Computed values

Compound; System; Method; Remark; Ground-state charge state in the p-type limit (EF at the Si VBM) [e]; Stable charge q with the Fermi energy at the bottom of the Si conduction band [e]
a Si dangling bond (backed by three O) near the interface of SiO2 on Si(001); 3.1 Å into the amorphous SiO2 from interface 1; HISS; "one site in one model; shallow levels aren't counted"; 1; 0.00